First-principles data

o-hafnium oxide in Pca2₁, La(Hf)-Hᵢ, charge +1, spin 1/2, about C1 symmetry, nucleus: Hf with 7 O at 2.02 to 2.29 Å, 2.09 Å from the atom with the most spin
functional: PBEsol on HSE06 geometries
remark: a lower, rearranged state exists; the electron may be partly the host's own
spin-up minus spin-down electron count in the atom's Voronoi cell: -0.007 electrons

ordered Hf₀.₅Zr₀.₅O₂ in Pc, La(Hf)-Y(Zr), polar orthorhombic phase, Hf and Zr in alternate (001) planes, charge 0
functional: r2SCAN
remark: such values missed their lab check
initial-state O 1s core-level binding-energy shift relative to the perfect crystal (single atom 3.2 Å from the defect center, lower value of the 2 inequivalent sites at that distance): -0.25 eV
initial-state O 1s core-level shift (CLS, binding-energy scale) from pristine bulk for one atom in the shell 3.2 Å from the defect center, higher in value of the shell's 2 site classes: 0.37 eV
O 1s binding energy shift relative to defect-free bulk in the initial-state approximation (single atom 3.3 Å from the defect centre): 3.10 eV
O 1s binding energy shift relative to defect-free bulk in the initial-state approximation (single atom 3.5 Å from the defect centre): 0.01 eV
O 1s binding energy shift relative to defect-free bulk in the initial-state approximation (single atom 3.9 Å from the defect centre): -0.20 eV
initial-state O 1s core-level binding-energy shift relative to the perfect crystal (single atom 4.0 Å from the defect center, lower value of the 2 inequivalent sites at that distance): -0.37 eV

NaCl-type ZnS with Ca substituting 25% of the cations, stress-free, one quasi-random Zn36Ca12S48 cell
functional: HSE06 on r²SCAN+rVV10 geometries
remark: this method missed its lab check
calculated energy band gap (counting any defect levels): 2.87 eV

cubic indium arsenide in F4̄3m, Alᵢ, charge +3, no free-carrier scattering, 1e20 defects/cm³
functional: r²SCAN + T-matrix and Boltzmann transport
remark: this method missed its lab check on dopants that give free carriers; the defect's scattering is probably a little low; the host's gap nearly or wholly closes in this functional
decrease in the lattice contribution to the thermal conductivity at 300 K: 44 %
increase in inverse thermal conductivity at 300 K: 33 m K/kW